First-principles data

When trigonal Y$_{2}$SnI$_{2}$ (P$\bar{3}$m1, no. 164) is calculated with r²SCAN+rVV10, the avg. Bader vol. (Y) is 17.2 Å3, the avg. Bader vol. (Sn) is 42.8 Å3 and the avg. Bader vol. (I) is 48.9 Å3.

We ran r²SCAN on trigonal SrPtRhO$_{6}$ (P312, no. 149) and found that its avg. Bader vol. (Sr) is 17.7 Å3, its avg. Bader vol. (Pt) is 12.1 Å3, its avg. Bader vol. (Rh) is 10.3 Å3 and its avg. Bader vol. (O) is 14.2 Å3.